Sc2MgS3 (#164) | r2SCAN, for the best-conducting or the mean polarisation | first plasmon energy Ep (best-conducting or mean polarisation) 2.47 eV
Nb4NiSi (P4/mcc) | r2SCAN, for the best-conducting or the mean polarisation (remark: above a zero of ε1 at 0.63 eV that is too damped to count) | first plasmon energy Ep (best-conducting or mean polarisation) 19.63 eV
Tl3Ca7O2 (#65) | r2SCAN, for the best-conducting or the mean polarisation (remark: above a zero of ε1 at 0.90 eV that is too damped to count) | first plasmon energy Ep (best-conducting or mean polarisation) 8.28 eV
NiAs-type SnAu | r2SCAN, for the best-conducting or the mean polarisation | first plasmon energy Ep (best-conducting or mean polarisation) 11.80 eV
FeMoTa4 (#123) | r2SCAN, for the best-conducting or the mean polarisation (remark: above a zero of ε1 at 1.27 eV that is too damped to count) | first plasmon energy Ep (best-conducting or mean polarisation) 22.01 eV
Zr2YN3 (#139) | r2SCAN, for the best-conducting or the mean polarisation | first plasmon energy Ep (best-conducting or mean polarisation) 2.56 eV
Y4S5 (#87), wavelength: 633, thickness: 10 | r2SCAN, for the best-conducting or the mean polarisation | first plasmon energy Ep (best-conducting or mean polarisation) 2.09 eV
Y3CSe2 (#164) | r2SCAN, for the best-conducting or the mean polarisation | first plasmon energy Ep (best-conducting or mean polarisation) 1.40 eV
InTi3Se6 (Cm) | r2SCAN+rVV10, for the best-conducting or the mean polarisation (remark: above a zero of ε1 at 0.55 eV that is too damped to count) | first plasmon energy Ep (best-conducting or mean polarisation) 18.24 eV
Pt4Mg3Sc (#51) | r2SCAN, for the best-conducting or the mean polarisation (remark: above a zero of ε1 at 4.25 eV that is too damped to count) | first plasmon energy Ep (best-conducting or mean polarisation) 13.84 eV
ZrYN (#187) | r2SCAN, for the best-conducting or the mean polarisation (remark: above a zero of ε1 at 0.29 eV that is too damped to count) | first plasmon energy Ep (best-conducting or mean polarisation) 13.40 eV
Rh2IrTe6 (C2/m) | r2SCAN, for the best-conducting or the mean polarisation (remark: above a zero of ε1 at 0.29 eV that is too damped to count) | first plasmon energy Ep (best-conducting or mean polarisation) 18.98 eV
HgTi (#123) | r2SCAN, for the best-conducting or the mean polarisation (remark: above a zero of ε1 at 1.21 eV that is too damped to count) | first plasmon energy Ep (best-conducting or mean polarisation) 12.78 eV
Nb3WSe2S6 (Imm2) | r2SCAN, for the best-conducting or the mean polarisation | first plasmon energy Ep (best-conducting or mean polarisation) 0.97 eV
Cr5Mo (#65) | r2SCAN, for the best-conducting or the mean polarisation (remark: above a zero of ε1 at 0.60 eV that is too damped to count) | first plasmon energy Ep (best-conducting or mean polarisation) 10.11 eV
BiLa2Te (#166) | r2SCAN+rVV10, for the best-conducting or the mean polarisation | first plasmon energy Ep (best-conducting or mean polarisation) 1.16 eV
Bi4CuLa2 (#115) | r2SCAN, for the best-conducting or the mean polarisation (remark: above a zero of ε1 at 1.99 eV that is too damped to count) | first plasmon energy Ep (best-conducting or mean polarisation) 12.78 eV
Hf3MgN4 (#221) | r2SCAN, for the best-conducting or the mean polarisation | first plasmon energy Ep (best-conducting or mean polarisation) 2.74 eV
In4NiMg (#63) | r2SCAN+rVV10, for the best-conducting or the mean polarisation | first plasmon energy Ep (best-conducting or mean polarisation) 12.05 eV
K2SnBi (Pbcm), wavelength: 633, thickness: 10 | r2SCAN, for the best-conducting or the mean polarisation | first plasmon energy Ep (best-conducting or mean polarisation) 1.28 eV
Bi2GaLa (#191) | r2SCAN, for the best-conducting or the mean polarisation | first plasmon energy Ep (best-conducting or mean polarisation) 13.91 eV
V2Nb4Si5 (#72) | r2SCAN, for the best-conducting or the mean polarisation (remark: above a zero of ε1 at 1.59 eV that is too damped to count) | first plasmon energy Ep (best-conducting or mean polarisation) 21.06 eV
Ta5TiC5 (#12) | r2SCAN, for the best-conducting or the mean polarisation (remark: above a zero of ε1 at 1.68 eV that is too damped to count) | first plasmon energy Ep (best-conducting or mean polarisation) 23.79 eV
ThCo2Sn2 (P4/nmm) | r2SCAN, for the best-conducting or the mean polarisation (remark: above a zero of ε1 at 0.83 eV that is too damped to count) | first plasmon energy Ep (best-conducting or mean polarisation) 14.71 eV